Calculated properties

With DFT (r2SCAN), we obtain for SnAu3Y2 in Pmm2, no. 25 an Y 4d contribution to N(EF) in states per eV per Y atom of 0.73, an Au 5d contribution to N(EF) in states per eV per Au atom of 0.055, a Sn 5s contribution to N(EF) in states per eV per Sn atom of 0.028 and a Sn 5p contribution to N(EF) in states per eV per Sn atom of 0.29.
With DFT (r2SCAN), we obtain for YAl4Sn in F-43m a number of electrons in occupied 5p states per Sn atom of 2.2 and a band center ε_5p − EF of occupied Sn states of -3.35 eV.
Calculations on Ru2GeAs in Pmc21 with DFT (r2SCAN) yield a cell volume per atom of 15 Å3/atom.
With DFT (r2SCAN), we obtain for InPd14Te in P4/mmm, no. 123 a Pd–Pd nearest-neighbor distance of 2.76 Å, a dNN(Pd–Te) of 2.78 Å and a dNN(Pd–In) of 2.79 Å.